orthorhombic ordered Cs0.5Rb0.5Na2CuS2 (Cmmm) was studied in BEEF-vdW, where its CBM effective mass equals 0.38 m₀.
monoclinic RbK2InCl4 (P2/m) was studied in DFT (r2SCAN), where its CBM effective mass equals 0.70 m₀.